Simulation summary

Compound, System, Theory, Remark, Result
Si(001)-(2×1)-H surface, "reaction H* + H* → H2(g) (recombinative desorption) at neighbouring atoms of two dimers in one row (Si-H and Ge-H), 2.36 nm² surface cell", transition-state theory on HSE06-D3(BJ)//r2SCAN+rVV10, r2SCAN+rVV10 missed its lab check on barriers, log10 of the rate constant in s⁻¹ at 400 °C -0.7; log10 of the rate constant in s⁻¹ at 600 °C 2.7; log10 of the rate constant in s⁻¹ at 800 °C 4.9; log10 of the rate constant in s⁻¹ at 1000 °C 6.4
CH3-passivated Si(111) with one CH3 per outermost Si atom, "etch step (*Si)3Si(CH3) + HF(g) + HF(g) → (*Si)2SiF(CH3) + *SiH + HF(g) (HF breaking the Si-Si back bond, with a second HF as the proton's relay), 1.15 nm² surface cell", transition-state theory on HSE06-D3(BJ)//r2SCAN+rVV10, r2SCAN+rVV10 missed its lab check on barriers, "log10 of the forward rate constant (s⁻¹) at 25 °C, starting from the adsorbed reactant -24.5; log10 of the forward rate constant (s⁻¹) at 250 °C, starting from the adsorbed reactant -10.0; log10 of the forward rate constant (s⁻¹) at 600 °C, starting from the adsorbed reactant -2.3"
amorphous SiO2 with 4.1 OH per nm², "reaction O-H* + (O)2BCl* → (O)3B* + HCl (later ligand exchange; following O-H* + BCl3 → O-BCl2* + HCl and then O-H* + O-BCl2* → (O)2BCl* + HCl; the grafted B is bonded to two O of the surface), 1.45 nm² cell", transition-state theory on ωB97M-V//r2SCAN+rVV10, r2SCAN+rVV10 missed its lab check on barriers; may be largely strain; one patch of a glass that a learned potential made, "lg(k/s⁻¹), path start → TS, at 100 °C -12.7; lg(k/s⁻¹), path start → TS, at 200 °C -7.4; lg(k/s⁻¹), path start → TS, at 300 °C -4.0; lg(k/s⁻¹), path start → TS, at 400 °C -1.6"